First-principles data

An O atom (bonded to 4 In; 3.41 Å from the defect) at an O vacancy (charge 0; the missing O was bonded to 2 In and 1 Ga; nearest metals Ga at 1.6 Å, In at 1.9 Å, In at 2.6 Å, Ga at 3.1 Å and In at 3.6 Å) in amorphous ternary oxide containing indium and gallium in a mole ratio of 2 to 1 was studied in r2SCAN meta-GGA (remark: not checked against measurements; a learned potential made the glass; with the core hole its sign may differ), where its initial-state contribution to the O 1s binding energy shift from the average over O atoms in the defect-free film equals 0.07 eV and its ΔEB(O 1s, initial state) with respect to the same site in the defect-free cell equals -0.14 eV.
Within r2SCAN meta-GGA, an O atom (bonded to 1 In, 1 Ga and 3 Zn; 3.12 Å from the defect) at interstitial H (charge +1; as a hydroxyl; nearest metals Zn at 2.5 Å, Zn at 2.5 Å, Zn at 2.6 Å, In at 2.7 Å and In at 3.2 Å) in a-InGaZnO (In:Ga:Zn = 2:1:3) (remark: not checked against measurements; a learned potential made the glass; includes a lasting rearrangement of the glass; without the cell's charged background, about 0.2 eV higher per unit of positive charge; with the core hole its sign may differ) is found to have an initial-state contribution to the O 1s binding energy shift from the average over O atoms in the defect-free film of 0.63 eV and a ΔEB(O 1s, initial state) with respect to the same site in the defect-free cell of 0.14 eV.
An O atom (bonded to 3 In and 1 Ga; 3.84 Å from the defect) at an O vacancy (charge +2; the missing O was bonded to 1 In and 2 Ga; nearest metals Ga at 1.8 Å, In at 2.1 Å, Ga at 2.6 Å, Ga at 3.2 Å and In at 3.3 Å) in amorphous ternary oxide containing indium and gallium in a mole ratio of 1 to 2 was studied in r2SCAN meta-GGA (remark: not checked against measurements; a learned potential made the glass; includes a lasting rearrangement of the glass; without the cell's charged background, about 0.2 eV higher per unit of positive charge; with the core hole its sign may differ), where its initial-state contribution to the O 1s binding energy shift from the average over O atoms in the defect-free film equals 0.79 eV and its ΔEB(O 1s, initial state) with respect to the same site in the defect-free cell equals 0.15 eV.
An O atom (bonded to 1 In and 2 Zn; to 2 In and 2 Zn without the defect; 2.26 Å from the defect) at an O vacancy (charge +2; the missing O was bonded to 1 Ga and 3 Zn; nearest metals Zn at 1.7 Å, Zn at 2.4 Å, Ga at 2.4 Å, Zn at 3.0 Å and Ga at 3.3 Å) in a-InGaZnO (In:Ga:Zn = 1:1:2) was studied in r2SCAN meta-GGA (remark: not checked against measurements; a learned potential made the glass; includes a lasting rearrangement of the glass; without the cell's charged background, about 0.2 eV higher per unit of positive charge; with the core hole its sign may differ), where its initial-state contribution to the O 1s binding energy shift from the average over O atoms in the defect-free film equals 0.22 eV and its ΔEB(O 1s, initial state) with respect to the same site in the defect-free cell equals 0.22 eV.
An O atom (bonded to 2 Ga and 1 Zn; 3.31 Å from the defect) at an O vacancy holding one H (charge +1; as H on metal; the missing O was bonded to 2 Ga and 2 Zn; nearest metals Ga at 1.8 Å, Ga at 2.1 Å, Zn at 2.4 Å, Zn at 2.4 Å and Zn at 3.5 Å) in amorphous ternary oxide containing gallium and zinc in a mole ratio of 1 to 1 was studied in r2SCAN meta-GGA (remark: not checked against measurements; a learned potential made the glass; without the cell's charged background, about 0.2 eV higher per unit of positive charge; with the core hole its sign may differ), where its initial-state contribution to the O 1s binding energy shift from the average over O atoms in the defect-free film equals -0.22 eV and its ΔEB(O 1s, initial state) with respect to the same site in the defect-free cell equals 0.03 eV.
An O atom (bonded to 2 In and 2 Zn; 3.79 Å from the defect) at an O vacancy with one H 2.4 Å away (charge -1; as H on metal; the missing O was bonded to 2 In, 1 Ga and 1 Zn; the metals nearest to the vacant site are In at 1.5 Å, In at 1.8 Å, Zn at 2.6 Å, Ga at 2.9 Å and Zn at 3.7 Å) in amorphous In-Ga-Zn oxide (In:Ga:Zn = 5:1:3) was studied in r2SCAN meta-GGA (remark: not checked against measurements; a learned potential made the glass; it may ionize in a larger cell; metals trap two of the electrons, and in HSE06 such forms are almost never as stable as charge +1; without the cell's charged background, about 0.2 eV higher per unit of positive charge; with the core hole its sign may differ), where its initial-state contribution to the O 1s binding energy shift from the average over O atoms in the defect-free film equals 0.31 eV and its ΔEB(O 1s, initial state) with respect to the same site in the defect-free cell equals -0.01 eV.
An O atom (bonded to 3 Ga; 3.07 Å from the defect) at an O vacancy (charge 0; the missing O was bonded to 1 In, 1 Ga and 1 Zn; nearest metals Zn at 2.1 Å, In at 2.3 Å, Ga at 2.5 Å, Ga at 2.6 Å and Zn at 3.2 Å) in a-InGaZnO (In:Ga:Zn = 3:2:1) was studied in r2SCAN meta-GGA (remark: not checked against measurements; a learned potential made the glass; with the core hole its sign may differ), where its initial-state contribution to the O 1s binding energy shift from the average over O atoms in the defect-free film equals 0.38 eV and its ΔEB(O 1s, initial state) with respect to the same site in the defect-free cell equals -0.04 eV.
Within r2SCAN meta-GGA, an O atom (bonded to 3 In; 2.93 Å from the defect) at an O vacancy (charge 0; the missing O was bonded to 2 In and 1 Zn; nearest metals In at 1.5 Å, In at 1.9 Å, Zn at 2.1 Å, Zn at 3.6 Å and In at 3.6 Å) in amorphous ternary oxide containing indium and zinc in a mole ratio of 2 to 1 (remark: not checked against measurements; a learned potential made the glass; includes a lasting rearrangement of the glass; with the core hole its sign may differ) is found to have an initial-state contribution to the O 1s binding energy shift from the average over O atoms in the defect-free film of -0.34 eV and a ΔEB(O 1s, initial state) with respect to the same site in the defect-free cell of 0.06 eV.
An O atom (bonded to 2 In, 1 Ga and 1 Zn; 2.88 Å from the defect) at an O vacancy holding one H (charge -1; as H on metal; the missing O was bonded to 2 Ga and 1 Zn; nearest metals Ga at 1.5 Å, Ga at 1.5 Å, Zn at 2.1 Å, Zn at 3.5 Å and Zn at 3.6 Å) in amorphous In-Ga-Zn oxide (In:Ga:Zn = 1:4:1) was studied in r2SCAN meta-GGA (remark: not checked against measurements; a learned potential made the glass; metals trap two of the electrons, and in HSE06 such forms are almost never as stable as charge +1; without the cell's charged background, about 0.2 eV higher per unit of positive charge; with the core hole its sign may differ), where its initial-state contribution to the O 1s binding energy shift from the average over O atoms in the defect-free film equals 0.10 eV and its ΔEB(O 1s, initial state) with respect to the same site in the defect-free cell equals -0.15 eV.
An O atom (neighbours In at 2.05 Å (which has 4 O), In at 2.15 Å (5 O), In at 2.25 Å (5 O), In at 2.38 Å (6 O); 2.63 Å from the defect) at an O vacancy (charge +2; the missing O was bonded to 2 In and 2 Zn; nearest metals Zn at 2.3 Å, In at 2.4 Å, In at 2.4 Å, Zn at 2.7 Å and In at 3.8 Å) in amorphous In-Zn oxide (In:Zn = 5:1) was studied in r2SCAN meta-GGA (remark: not checked against measurements; a learned potential made the glass; without the cell's charged background, about 0.2 eV higher per unit of positive charge; with the core hole its sign may differ), where its initial-state contribution to the O 1s binding energy shift from the average over O atoms in the defect-free film equals 0.79 eV and its ΔEB(O 1s, initial state) with respect to the same site in the defect-free cell equals 0.91 eV.
An O atom (bonded to 3 Ga; 2.75 Å from the defect) at an O vacancy (charge 0; the missing O was bonded to 3 Ga; nearest metals Ga at 1.5 Å, Ga at 1.8 Å, Ga at 2.4 Å, Ga at 2.9 Å and In at 3.6 Å) in amorphous ternary oxide containing indium and gallium in a mole ratio of 1 to 5 was studied in r2SCAN meta-GGA (remark: not checked against measurements; a learned potential made the glass; with the core hole its sign may differ), where its initial-state contribution to the O 1s binding energy shift from the average over O atoms in the defect-free film equals 0.28 eV and its ΔEB(O 1s, initial state) with respect to the same site in the defect-free cell equals -0.03 eV.
An O atom (bonded to 2 In and 2 Zn; 3.26 Å from the defect) at an O vacancy holding one H (charge -1; as H on metal; the missing O was bonded to 1 In and 2 Zn; nearest metals Zn at 1.9 Å, Zn at 2.0 Å, In at 2.4 Å, In at 2.7 Å and Zn at 2.8 Å) in a-InGaZnO (In:Ga:Zn = 5:1:6) was studied in r2SCAN meta-GGA (remark: not checked against measurements; a learned potential made the glass; metals trap two of the electrons, and in HSE06 such forms are almost never as stable as charge +1; without the cell's charged background, about 0.2 eV higher per unit of positive charge; with the core hole its sign may differ), where its initial-state contribution to the O 1s binding energy shift from the average over O atoms in the defect-free film equals 0.31 eV and its ΔEB(O 1s, initial state) with respect to the same site in the defect-free cell equals -0.02 eV.
Within r2SCAN meta-GGA, an O atom (bonded to 2 Ga and 2 Zn; 3.35 Å from the defect) at interstitial H (charge -1; as H on metal; nearest metals Ga at 1.6 Å, Zn at 1.8 Å, Ga at 3.0 Å, Ga at 3.1 Å and Ga at 3.2 Å) in amorphous ternary oxide containing gallium and zinc in a mole ratio of 2 to 1 (remark: not checked against measurements; a learned potential made the glass; usually not the lowest form at this charge; includes a lasting rearrangement of the glass; without the cell's charged background, about 0.2 eV higher per unit of positive charge; with the core hole its sign may differ) is found to have an initial-state contribution to the O 1s binding energy shift from the average over O atoms in the defect-free film of 0.29 eV and a ΔEB(O 1s, initial state) with respect to the same site in the defect-free cell of -0.54 eV.
Within r2SCAN meta-GGA, an O atom (of a hydroxyl; neighbours Ga at 1.83 Å (which has 4 O), In at 2.15 Å (6 O); H at 1.043 Å; 1.04 Å from the defect) at interstitial H (charge -1; as a hydroxyl; nearest metals Ga at 2.4 Å, Ga at 2.5 Å, In at 2.6 Å, Ga at 2.8 Å and In at 3.2 Å) in a-InGaZnO (In:Ga:Zn = 2:3:1) (remark: not checked against measurements; a learned potential made the glass; the structure isn't a minimum in HSE06; metals trap two of the electrons, and in HSE06 such forms are almost never as stable as charge +1; without the cell's charged background, about 0.2 eV higher per unit of positive charge; with the core hole its sign may differ) is found to have an initial-state contribution to the O 1s binding energy shift from the average over O atoms in the defect-free film of 0.09 eV and a ΔEB(O 1s, initial state) with respect to the same site in the defect-free cell of 1.19 eV.
Within r2SCAN meta-GGA, an O atom (bonded to 2 In and 2 Ga; 2.78 Å from the defect) at interstitial H (charge +1; as a hydroxyl; nearest metals Ga at 2.3 Å, Ga at 2.6 Å, In at 2.7 Å, Ga at 2.8 Å and In at 3.0 Å) in amorphous In-Ga-Zn oxide (In:Ga:Zn = 1:2:1) (remark: not checked against measurements; a learned potential made the glass; without the cell's charged background, about 0.2 eV higher per unit of positive charge; with the core hole its sign may differ) is found to have an initial-state contribution to the O 1s binding energy shift from the average over O atoms in the defect-free film of 0.56 eV and a ΔEB(O 1s, initial state) with respect to the same site in the defect-free cell of 0.21 eV.
An O atom (of a hydroxyl; neighbours In at 2.18 Å (which has 6 O), In at 2.19 Å (6 O); H at 0.967 Å; 0.97 Å from the defect) at an O vacancy holding two H (charge +2; as one H on metal and a hydroxyl; the missing O was bonded to 2 In and 2 Zn; nearest metals Zn at 1.9 Å, In at 2.4 Å, Zn at 2.7 Å, In at 2.7 Å and Zn at 3.1 Å) in amorphous In-Zn oxide (In:Zn = 1:2) was studied in r2SCAN meta-GGA (remark: not checked against measurements; a learned potential made the glass; without the cell's charged background, about 0.2 eV higher per unit of positive charge; with the core hole its sign may differ), where its initial-state contribution to the O 1s binding energy shift from the average over O atoms in the defect-free film equals 0.75 eV and its ΔEB(O 1s, initial state) with respect to the same site in the defect-free cell equals 1.29 eV.